Simulation summary

zircon-type HfSiO4, F-Ti pair (FO–TiHf), in its lowest form at each charge by r²SCAN (remark: the supercell may bias an open shell's anisotropy; not checked against measurements) → slope of the formation energy with tensile biaxial strain in the (001) plane (charge 0) 28 meV/%, slope of the formation energy with tensile strain under uniaxial stress along [100] (charge 0, minimum over orientations) -25 meV/%, slope of the formation energy with tensile strain under uniaxial stress along [100] (charge 0, maximum over orientations) 52 meV/%
β-Ga2O3 [C2/m], Be-Li pair (Be_{Ga}–Li_{i}), in its lowest form at each charge by HSE (remark: the supercell may bias an open shell's anisotropy; not checked against measurements) → slope of the formation energy with tensile biaxial strain in the (001) plane (charge +1, Fermi level at the valence band top) 27 meV/%, slope of the formation energy with tensile strain under uniaxial stress along [100] (charge +1, Fermi level at the valence band top) -75 meV/%
alpha-quartz SiO2 [P3221], N on O's site next to Zr on Si's site, in its lowest form at each charge by r²SCAN (remark: the pair may not be bound; the supercell may bias an open shell's anisotropy; not checked against measurements) → slope of the formation energy with tensile biaxial strain in the (001) plane (charge 0) -101 meV/%, slope of the formation energy with tensile strain under uniaxial stress along [100] (charge 0, minimum over orientations) -79 meV/%, slope of the formation energy with tensile strain under uniaxial stress along [100] (charge 0, maximum over orientations) 26 meV/%
CaF2 [Fm-3m], Na on Ca's site next to interstitial H, in its lowest form at each charge by DD-r2SCAN (remark: the supercell may bias an open shell's anisotropy; not checked against measurements) → slope of the formation energy with tensile biaxial strain in the (001) plane (charge +1, Fermi level at the valence band top, minimum over orientations) -140 meV/%, slope of the formation energy with tensile biaxial strain in the (001) plane (charge +1, Fermi level at the valence band top, maximum over orientations) -7 meV/%, slope of the formation energy with tensile strain under uniaxial stress along [110] (charge +1, Fermi level at the valence band top, minimum over orientations) -66 meV/%, slope of the formation energy with tensile strain under uniaxial stress along [110] (charge +1, Fermi level at the valence band top, maximum over orientations) 1 meV/%
rhombohedral AlLaO3, Ni-for-Al substitution (NiAl), in its lowest form at each charge by r²SCAN (remark: rough, as the host's stress is far from linear; the supercell may bias an open shell's anisotropy; not checked against measurements) → slope of the formation energy with tensile biaxial strain in the (001) plane (charge 0) -52 meV/%, slope of the formation energy with tensile strain under uniaxial stress along [100] (charge 0, minimum over orientations) -25 meV/%, slope of the formation energy with tensile strain under uniaxial stress along [100] (charge 0, maximum over orientations) 2 meV/%
MgO [Fm-3m], N on O's site next to N on O's site, in its lowest form at each charge by HSE (remark: the supercell may bias an open shell's anisotropy; not checked against measurements) → slope of the formation energy with tensile biaxial strain in the (001) plane (charge +2, Fermi level at the valence band top, minimum over orientations) -254 meV/%, slope of the formation energy with tensile biaxial strain in the (001) plane (charge +2, Fermi level at the valence band top, maximum over orientations) -181 meV/%, slope of the formation energy with tensile strain under uniaxial stress along [110] (charge +2, Fermi level at the valence band top, minimum over orientations) -227 meV/%, slope of the formation energy with tensile strain under uniaxial stress along [110] (charge +2, Fermi level at the valence band top, maximum over orientations) -16 meV/%
alpha-Al2O3 [R-3c], Cl on O's site next to Si on Al's site, in its lowest form at each charge by HSE (remark: the supercell may bias an open shell's anisotropy; not checked against measurements) → slope of the formation energy with tensile biaxial strain in the (001) plane (charge -1, Fermi level at the valence band top) -736 meV/%, slope of the formation energy with tensile strain under uniaxial stress along [100] (charge -1, Fermi level at the valence band top, minimum over orientations) -319 meV/%, slope of the formation energy with tensile strain under uniaxial stress along [100] (charge -1, Fermi level at the valence band top, maximum over orientations) -203 meV/%